{"formula": "Mo8Ni", "sg": "No. 139", "xc": "MACE-MPA-0 (machine-learned potential)", "modulus of rigidity (Hill average) [GPa]": 77.31, "Young's modulus E in the Hill approximation [GPa]": 211.1, "single-crystal elastic constant C11 [GPa]": 342.1, "single-crystal elastic constant C12 [GPa]": 219.5, "single-crystal elastic constant C13 [GPa]": 206.4, "single-crystal elastic constant C33 [GPa]": 400.0}
{"formula": "SrIrRhO6", "sg": "No. 163", "xc": "MACE-MPA-0 (machine-learned potential)", "modulus of rigidity (Hill average) [GPa]": 30.26, "Young's modulus E in the Hill approximation [GPa]": 80.55, "highest Γ-point phonon frequency of the simulation cell [cm⁻¹]": 599.6, "energy difference ΔE with respect to the P312 ordered configuration [meV per atom]": 1.266, "νH": 0.331, "aggregate compressional wave velocity VP [km/s]": 4.438}
{"formula": "Sr2Cu2TiSe5", "sg": "No. 12", "xc": "PET-OMat-S (machine-learned potential)", "modulus of rigidity (Hill average) [GPa]": 23.41, "Young's modulus E in the Hill approximation [GPa]": 60.25, "νH": 0.287, "aggregate compressional wave velocity VP [km/s]": 3.835, "shear sound speed (polycrystalline) [km/s]": 2.097, "θD^el [K]": 244.0}
{"formula": "PbPtO3", "sg": "No. 63", "xc": "DFT (PBEsol)", "modulus of rigidity (Hill average) [GPa]": 49.06, "Young's modulus E in the Hill approximation [GPa]": 130.6, "shear sound speed (polycrystalline) [km/s]": 2.056, "θD^el [K]": 292.8}
{"formula": "Ti2Co2Cu2PbAl", "sg": "P-4m2", "xc": "SevenNet-l3i5 (machine-learned potential)", "modulus of rigidity (Hill average) [GPa]": 32.70, "Young's modulus E in the Hill approximation [GPa]": 90.67, "single-crystal elastic constant C11 [GPa]": 188.7, "single-crystal elastic constant C12 [GPa]": 74.82, "single-crystal elastic constant C13 [GPa]": 128.0, "single-crystal elastic constant C33 [GPa]": 167.4}
{"formula": "ordered Zn0.2Mg0.8Se0.4Te0.6", "sg": "No. 12", "xc": "PET-OMat-S (machine-learned potential)", "modulus of rigidity (Hill average) [GPa]": 28.45, "Young's modulus E in the Hill approximation [GPa]": 65.98, "νH": 0.160, "aggregate compressional wave velocity VP [km/s]": 3.850, "shear sound speed (polycrystalline) [km/s]": 2.451, "θD^el [K]": 275.6}
{"formula": "Nb3Hf3GeSi2", "sg": "No. 189", "xc": "PET-OMat-S (machine-learned potential)", "modulus of rigidity (Hill average) [GPa]": 77.33, "Young's modulus E in the Hill approximation [GPa]": 199.0, "single-crystal elastic constant C11 [GPa]": 264.8, "single-crystal elastic constant C12 [GPa]": 108.9, "single-crystal elastic constant C13 [GPa]": 106.1, "single-crystal elastic constant C33 [GPa]": 230.9}
{"formula": "Nb2CrFe3", "sg": "P63/mmc", "xc": "PET-OMat-S (machine-learned potential)", "modulus of rigidity (Hill average) [GPa]": 66.77, "Young's modulus E in the Hill approximation [GPa]": 175.9, "single-crystal elastic constant C11 [GPa]": 281.3, "single-crystal elastic constant C12 [GPa]": 133.9, "single-crystal elastic constant C13 [GPa]": 95.02, "single-crystal elastic constant C33 [GPa]": 243.4}
{"formula": "HfRh6Ga", "sg": "No. 123", "xc": "PET-OMat-S (machine-learned potential)", "modulus of rigidity (Hill average) [GPa]": 81.31, "Young's modulus E in the Hill approximation [GPa]": 215.6, "single-crystal elastic constant C11 [GPa]": 340.0, "single-crystal elastic constant C12 [GPa]": 102.9, "single-crystal elastic constant C13 [GPa]": 176.7, "single-crystal elastic constant C33 [GPa]": 266.3}
{"formula": "FeAu8", "sg": "I4/mmm", "xc": "MACE-MPA-0 (machine-learned potential)", "modulus of rigidity (Hill average) [GPa]": 22.05, "Young's modulus E in the Hill approximation [GPa]": 62.67, "single-crystal elastic constant C11 [GPa]": 157.7, "single-crystal elastic constant C12 [GPa]": 109.9, "single-crystal elastic constant C13 [GPa]": 125.7, "single-crystal elastic constant C33 [GPa]": 149.6}
{"formula": "ordered Ga1.5Al0.5NSb", "sg": "No. 6", "xc": "PET-OMat-S (machine-learned potential)", "modulus of rigidity (Hill average) [GPa]": 29.12, "Young's modulus E in the Hill approximation [GPa]": 71.83, "νH": 0.233, "aggregate compressional wave velocity VP [km/s]": 3.918, "shear sound speed (polycrystalline) [km/s]": 2.311, "θD^el [K]": 284.1}
{"formula": "AuAgF6", "sg": "No. 143", "xc": "SevenNet-l3i5+D3(BJ) (machine-learned potential)", "remark": "doubtful: it relaxed to a cell whose proportions differ from the given one's by over 8%", "modulus of rigidity (Hill average) [GPa]": 10.16, "Young's modulus E in the Hill approximation [GPa]": 26.12, "highest Γ-point phonon frequency of the simulation cell [cm⁻¹]": 496.9, "energy difference ΔE with respect to the R-3 ordered configuration [meV per atom]": 24.66, "νH": 0.286, "aggregate compressional wave velocity VP [km/s]": 2.433}
{"formula": "ordered Mo3As0.75P0.25", "sg": "No. 202", "xc": "PET-MAD-S 1.6 (machine-learned potential)", "modulus of rigidity (Hill average) [GPa]": 99.77, "Young's modulus E in the Hill approximation [GPa]": 260.6, "single-crystal elastic constant C11 [GPa]": 413.9, "single-crystal elastic constant C12 [GPa]": 128.3, "single-crystal elastic constant C44 [GPa]": 78.24, "νH": 0.306}
{"formula": "Ca4CdPb2", "sg": "No. 166", "xc": "N12", "modulus of rigidity (Hill average) [GPa]": 18.09, "Young's modulus E in the Hill approximation [GPa]": 45.19, "single-crystal elastic constant C11 [GPa]": 58.53, "single-crystal elastic constant C12 [GPa]": 17.46, "single-crystal elastic constant C13 [GPa]": 14.14, "single-crystal elastic constant C33 [GPa]": 61.32}
{"formula": "ordered LaNiSn0.5Si0.5N", "sg": "No. 99", "xc": "PET-OMat-S (machine-learned potential)", "modulus of rigidity (Hill average) [GPa]": 52.51, "Young's modulus E in the Hill approximation [GPa]": 136.9, "single-crystal elastic constant C11 [GPa]": 157.0, "single-crystal elastic constant C12 [GPa]": 86.74, "single-crystal elastic constant C13 [GPa]": 88.19, "single-crystal elastic constant C33 [GPa]": 214.5}
{"formula": "In4Al2N3As3", "sg": "No. 156", "xc": "PET-MAD-S 1.6 (machine-learned potential)", "modulus of rigidity (Hill average) [GPa]": 30.64, "Young's modulus E in the Hill approximation [GPa]": 82.35, "single-crystal elastic constant C11 [GPa]": 118.0, "single-crystal elastic constant C12 [GPa]": 67.22, "single-crystal elastic constant C13 [GPa]": 64.23, "single-crystal elastic constant C33 [GPa]": 173.6}
{"formula": "Ni3Fe", "sg": "No. 47", "xc": "PET-OMat-S (machine-learned potential)", "modulus of rigidity (Hill average) [GPa]": 89.96, "Young's modulus E in the Hill approximation [GPa]": 231.2, "relative energy vs. the Pm-3m polymorph [meV per atom]": 33.99, "νH": 0.285, "aggregate compressional wave velocity VP [km/s]": 5.845, "shear sound speed (polycrystalline) [km/s]": 3.205}
{"formula": "MoPO4", "sg": "No. 63", "case": "at 15 gigapascals", "xc": "r2SCAN meta-GGA", "remark": "not the ground state", "modulus of rigidity (Hill average) [GPa]": 72.49, "Young's modulus E in the Hill approximation [GPa]": 189.1, "largest atomic spin magnetic moment [μB]": 2.571, "νH": 0.304, "aggregate compressional wave velocity VP [km/s]": 7.113, "shear sound speed (polycrystalline) [km/s]": 3.772}
{"formula": "TaIr2", "sg": "No. 63", "xc": "PET-OMat-S (machine-learned potential)", "modulus of rigidity (Hill average) [GPa]": 140.0, "Young's modulus E in the Hill approximation [GPa]": 359.9, "νH": 0.285, "aggregate compressional wave velocity VP [km/s]": 4.817, "shear sound speed (polycrystalline) [km/s]": 2.641, "θD^el [K]": 350.9}
{"formula": "ordered ZnSe0.125Te0.875", "sg": "No. 25", "xc": "Stillinger-Weber (force field)", "modulus of rigidity (Hill average) [GPa]": 22.65, "Young's modulus E in the Hill approximation [GPa]": 60.05, "νH": 0.326, "aggregate compressional wave velocity VP [km/s]": 3.950, "shear sound speed (polycrystalline) [km/s]": 2.008, "θD^el [K]": 221.6}
{"formula": "CoNi2Ag3Al6", "sg": "No. 6", "xc": "MACE-MPA-0 (machine-learned potential)", "modulus of rigidity (Hill average) [GPa]": 38.61, "Young's modulus E in the Hill approximation [GPa]": 104.8, "νH": 0.358, "aggregate compressional wave velocity VP [km/s]": 5.190, "shear sound speed (polycrystalline) [km/s]": 2.442, "θD^el [K]": 338.4}
{"formula": "Sc3CoPt2", "sg": "No. 123", "xc": "MACE-MPA-0 (machine-learned potential)", "modulus of rigidity (Hill average) [GPa]": 47.38, "Young's modulus E in the Hill approximation [GPa]": 126.9, "single-crystal elastic constant C11 [GPa]": 176.5, "single-crystal elastic constant C12 [GPa]": 100.0, "single-crystal elastic constant C13 [GPa]": 112.0, "single-crystal elastic constant C33 [GPa]": 189.1}
{"formula": "TaIr3Al2", "sg": "P4/mmm", "xc": "PET-OMAD-S (machine-learned potential)", "modulus of rigidity (Hill average) [GPa]": 122.6, "Young's modulus E in the Hill approximation [GPa]": 315.2, "single-crystal elastic constant C11 [GPa]": 430.1, "single-crystal elastic constant C12 [GPa]": 135.2, "single-crystal elastic constant C13 [GPa]": 181.3, "single-crystal elastic constant C33 [GPa]": 349.6}
{"formula": "NiAgIr6", "sg": "No. 123", "xc": "PET-OMat-S (machine-learned potential)", "modulus of rigidity (Hill average) [GPa]": 109.7, "Young's modulus E in the Hill approximation [GPa]": 289.2, "single-crystal elastic constant C11 [GPa]": 374.3, "single-crystal elastic constant C12 [GPa]": 215.9, "single-crystal elastic constant C13 [GPa]": 207.7, "single-crystal elastic constant C33 [GPa]": 378.0}
{"formula": "Nb2WCo5Ni4", "sg": "No. 25", "xc": "SevenNet-l3i5 (machine-learned potential)", "modulus of rigidity (Hill average) [GPa]": 68.61, "Young's modulus E in the Hill approximation [GPa]": 186.9, "νH": 0.362, "aggregate compressional wave velocity VP [km/s]": 5.570, "shear sound speed (polycrystalline) [km/s]": 2.590, "θD^el [K]": 377.6}
{"formula": "Bi5SbS4Te5", "sg": "No. 156", "xc": "PET-OMat-S+D3(BJ) (machine-learned potential)", "modulus of rigidity (Hill average) [GPa]": 18.09, "Young's modulus E in the Hill approximation [GPa]": 46.93, "single-crystal elastic constant C11 [GPa]": 71.61, "single-crystal elastic constant C12 [GPa]": 27.82, "single-crystal elastic constant C13 [GPa]": 27.50, "single-crystal elastic constant C33 [GPa]": 46.29}
{"formula": "Sr2ZrSnO6", "sg": "No. 12", "xc": "DFT (PBEsol)", "modulus of rigidity (Hill average) [GPa]": 78.50, "Young's modulus E in the Hill approximation [GPa]": 202.1, "νH": 0.287, "aggregate compressional wave velocity VP [km/s]": 6.659, "shear sound speed (polycrystalline) [km/s]": 3.637}
{"formula": "Sr2PdH4", "sg": "No. 139", "case": "lattice fixed to that of Ca2PdH4", "xc": "PET-MAD-S 1.6 (machine-learned potential)", "modulus of rigidity (Hill average) [GPa]": 32.65, "Young's modulus E in the Hill approximation [GPa]": 85.50, "single-crystal elastic constant C11 [GPa]": 122.1, "single-crystal elastic constant C12 [GPa]": 55.03, "single-crystal elastic constant C13 [GPa]": 51.26, "single-crystal elastic constant C33 [GPa]": 114.4}
{"formula": "ordered Cd0.2Mg0.8Se0.2Te0.8", "sg": "No. 44", "xc": "DFT (PBEsol)", "modulus of rigidity (Hill average) [GPa]": 12.43, "Young's modulus E in the Hill approximation [GPa]": 33.69, "νH": 0.355, "aggregate compressional wave velocity VP [km/s]": 3.658, "shear sound speed (polycrystalline) [km/s]": 1.733}
{"formula": "Ti4W5", "sg": "No. 139", "xc": "EAM (force field)", "modulus of rigidity (Hill average) [GPa]": 86.23, "Young's modulus E in the Hill approximation [GPa]": 224.6, "single-crystal elastic constant C11 [GPa]": 243.9, "single-crystal elastic constant C12 [GPa]": 166.3, "single-crystal elastic constant C13 [GPa]": 142.9, "single-crystal elastic constant C33 [GPa]": 318.0}
{"formula": "Co8Ag", "sg": "I4/mmm", "xc": "MACE-MPA-0 (machine-learned potential)", "modulus of rigidity (Hill average) [GPa]": 82.14, "Young's modulus E in the Hill approximation [GPa]": 212.1, "single-crystal elastic constant C11 [GPa]": 290.1, "single-crystal elastic constant C12 [GPa]": 85.99, "single-crystal elastic constant C13 [GPa]": 134.0, "single-crystal elastic constant C33 [GPa]": 236.9}
{"formula": "Sr2CdPBi", "sg": "No. 123", "xc": "PET-MAD-S 1.6 (machine-learned potential)", "modulus of rigidity (Hill average) [GPa]": 21.29, "Young's modulus E in the Hill approximation [GPa]": 53.35, "single-crystal elastic constant C11 [GPa]": 82.41, "single-crystal elastic constant C12 [GPa]": 6.81, "single-crystal elastic constant C13 [GPa]": 15.07, "single-crystal elastic constant C33 [GPa]": 86.36}